First-principles data

Task: estimate the DFT-r2SCAN result for iron on a scandium site at a coherent twin boundary (CTB) on (111) in scandium trialuminide [Pm-3m, cubic].
Answer: magnetic moment of Fe at the site nearest the fault plane 2.78 Bohr magnetons and local magnetic moment on Fe in the bulk-like region away from the fault 2.69 Bohr magnetons